First-principles data

formula & space group & system & functional & calculated lowest direct band-gap energy E$_{dir}$ [eV] & E(ε) − E(0) [meV atom⁻¹] & uniaxial stress (tension positive) [GPa] \\
\hline
ZrSi$_{2}$C$_{3}$ & #44 & -1.5% uniaxial strain along [010] & HSE06 & 1.183 & 1.831 & -3.260 \\